Simulation summary

Pt4Cu3Sn in I4/mmm by PBEsol => second-order elastic constant C33 254.1 GPa, second-order elastic constant C44 89.47 GPa, Poisson's ratio ν_H in the Hill approximation 0.357, speed of sound (longitudinal, polycrystalline) 4.392 km s⁻¹, S-wave velocity of the polycrystalline material 2.071 km s⁻¹, θ_D from elastic constants 286.6 K
MnS2O6F2 (manganese(II) fluorosulfate) in P-3, nanosheet, 1-layer slab by LDA+U => magnetic moment 0.45 Bohr magnetons per atom